First-principles data

At the r2SCAN + transition-state theory with a kT/h prefactor level, three-coordinated Si defect (2 × N, 1 × O neighbors) near the interface of Si(001) with Si₂N₂O (3.4 Å into the amorphous Si2N2O from interface 2, total charge 0, reaction: Si• + H2O → Si-OH + H) (remark: one path at one site in one model; the bonds that change differ from those named; the released atom ends up bonded, not free; not checked against measurements) shows a log10 of the ZPE-corrected reverse rate constant in s⁻¹ at 125 °C of -8.7 and a log10 of the ZPE-corrected reverse rate constant in s⁻¹ at 400 °C of 0.4. At the a collision-limit estimate on ωB97M-V//PBE0-D3(BJ) level, the gas-phase reaction Y(iPrCp)3 → Y(iPrCp)2 + iPrCp (remark: not checked against measurements) shows an upper limit of log10 k∞ (k∞ in s⁻¹) at 200 °C of -23.8, an upper limit of log10 k∞ (k∞ in s⁻¹) at 300 °C of -15.9 and an upper limit of log10 k∞ (k∞ in s⁻¹) at 400 °C of -10.3. At the r²SCAN level, fcc Ir(100) surface with one N adatom per surface cell (surface cell area 118 Å²) shows a mean Ir-N nearest-neighbour distance for bonds between added atoms and the substrate of 2.09 Å. At the harmonic transition-state theory on r2SCAN+rVV10//rev-vdW-DF2 level, the surface step CH₃C(C)CH₃* + O* → CH₃C(C)CH₂* + OH* on the (0001) face of ruthenium (remark: the same calculation in rev-vdW-DF2 missed its lab check on barriers) shows a log₁₀(k1/s⁻¹), forward step, per site with θ = 1 for each adsorbed reactant, T = 200 °C of -1.3, a log₁₀(k1/s⁻¹), forward step, per site with θ = 1 for each adsorbed reactant, T = 300 °C of 1.2, a log₁₀(k1/s⁻¹), forward step, per site with θ = 1 for each adsorbed reactant, T = 400 °C of 3.0 and a log10 of the backward rate constant in site⁻¹ s⁻¹ at 300 °C and unit coverages of 4.5. At the optB88-vdW//rev-vdW-DF2 level, the surface reaction CH₃CH(CH₃)OH_ads → CH₃CH(CH₂)OH_ads + H_ads on Rh(111) with 3.0 × 10¹⁴ cm⁻² of preadsorbed PF₃ (simulation cell of 1.01 nm² in the surface plane) (remark: the same calculation in rev-vdW-DF2 missed its lab check on clean surfaces' barriers) shows a forward barrier Ea,fwd, referenced to the adsorbed reactant of 0.91 eV and a TS energy shift, covered minus clean surface, gas-referenced of -0.12 eV. At the optB88-vdW//rev-vdW-DF2 level, an adlayer of NiCp on Ni/Si-terminated NiSi(111) (simulation cell of 1.54 nm² in the surface plane) (remark: not checked against measurements) shows a mean formation energy per adsorbate at 0.6 per nm², against Ni(s), CH₄(g) and H₂(g) of 4.04 eV, a mean formation energy per adsorbate at 1.3 per nm², against Ni(s), CH₄(g) and H₂(g) of 4.06 eV, a mean formation energy per adsorbate at 1.9 per nm², against Ni(s), CH₄(g) and H₂(g) of 4.07 eV, a mean formation energy per adsorbate at 2.6 per nm², against Ni(s), CH₄(g) and H₂(g) of 4.08 eV, a mean formation energy per adsorbate at 3.2 per nm², against Ni(s), CH₄(g) and H₂(g) of 4.39 eV and a mean formation energy per adsorbate at 3.9 per nm², against Ni(s), CH₄(g) and H₂(g) of 4.62 eV. At the BEEF-vdW on rescaled rev-vdW-DF2 geometries level, phosphorus replacing one host atom in the outermost plane of the molybdenum (111) surface (remark: the same calculation in rev-vdW-DF2 missed its lab check on pure metals) shows a substitutional impurity formation energy (μ_P set by gaseous PH₃ minus 3/2 H₂, μ_Mo by bulk solid Mo) of -2.33 eV and an E_seg (vs. equivalent site 5.2 Å deep, negative when this site is preferred) of -2.54 eV. According to HSE06, F on O's site next to F on O's site in monoclinic HfO2 [P21/c] (charge -1, spin 1/2, on the O site with 3 Hf at a mean 2.08 Å and the O site with 3 Hf at a mean 2.08 Å, about C1 symmetry, nucleus: O with 3 Hf at 2.02 to 2.09 Å, 3.64 Å from the atom with the most spin) has a spin-up minus spin-down p occupation in the atom's PAW sphere of 0.019 electrons. According to RPBE//r2SCAN+rVV10, the reaction HCl(g) → HCl(surface, split or whole) on GaN(0001), with OH on three in four of the top Ga atoms and H2O on the rest, after adsorbing 3.8 HCl per nm² (1.05 nm² cell) (remark: not checked against measurements; a rebuilt layer, which a real surface needn't reach; the polar slab has an unscreened field; the starting surface has a lower form) has an avg. reaction energy, zero to current coverage of -0.60 eV and an average reaction energy from 1.9 per nm² to this coverage of -0.38 eV. At the r²SCAN level, an O atom (bonded to 3 Ga; to 4 Ga without the defect; 3.00 Å from the defect) at an O vacancy (charge +2; the missing O was bonded to 2 Ga; nearest metals Ga at 2.4 Å, Ga at 2.7 Å, Ga at 3.0 Å, Ga at 3.3 Å and Ga at 3.5 Å) in amorphous Ga2O3 (remark: such values missed their lab check; a learned potential made the glass) shows a ¹⁷O quadrupole coupling C_Q (eQV_zz/h) of 3.93 MHz and a quadrupolar asymmetry parameter ηQ of 0.36. According to transition-state theory on r2SCAN-D4//PBE0-D3(BJ) with Lindemann falloff, the gas-phase reaction Al(CH2CHCH2)(CH3)2 → Al(CH3) + CH3CH2CHCH2 (remark: the same calculation in ωB97M-V missed its lab check on main-group rates) has a log10 k (s⁻¹) at 300 °C in 100 Pa N₂ of -9.9. According to HSE06 on r2SCAN+rVV10 geometries, wurtzite GaN with 4.17% B on the cation sublattice (fully relaxed, one Ga₄₆B₂N₄₈ SQS, uniform switching through the layered hexagonal (P6_3/mmc) structure) (remark: not checked against measurements) has a polarization reversal barrier of 469.0 meV per formula unit.